| crystal | space group | case | method | E_vac − EF [eV] |
|---|---|---|---|---|
| MnFeB | Cmcm | (150) surface | r2SCAN | 4.50 |
| V6InSb | Pm-3 | (211) surface | r2SCAN | 3.96 |
| WHf₆Sb₂(101̄0) | P6̄2m, hexagonal | - | r2SCAN | 3.89 |
| Tc₂TaZr₂C₃(110) | I4/mmm, tetragonal | - | r2SCAN | 3.95 |